First-principles data

We ran N12 on Pb8Pd7 in P2/m and found that its N(E) within ~0.4 eV of E_F is 0.490 states/eV per atom. When the (110) surface plane of AgCuSc4 in P4/mmm (9.1 Å film) is calculated with HSE06, the theoretical band-gap energy is 0.0 eV. We ran r2SCAN+rVV10 on the (10-10) surface plane of AlNi5 in P-62m (14.9 Å film) and found that its work function is 4.4 eV. When As5P in Aem2 is calculated with LDA, the lowest zone-center optical phonon frequency (negative if imaginary) is 16.62 1/cm. We ran r²SCAN on the (001) surface plane of ordered Ge0.25Si0.75 in Pmmn (10.9 Å film, hydrogen-capped) and found that its ionization potential (IP) is 5.1 eV. We ran r2SCAN+SOC on the (110) surface plane of RuTa3W2 in P4/mmm (9.0 Å film) and found that its work function is 4.7 eV. When Cl_O (3-fold site) in Nb2O6SrTi2 in Cmmm (1 in 18) is calculated with SevenNet-l3i5 (machine-learned potential), the substitution energy E_sub is 2.4 eV. When Cd_Sb (next to 2 Se and 4 Te) in Ge2Sb2SeTe4 in Cm (1 in 8) is calculated with SOGGA11 (remark: doubtful: it includes the strain energy of another functional's geometry), the substitution energy E_sub is -0.6 eV.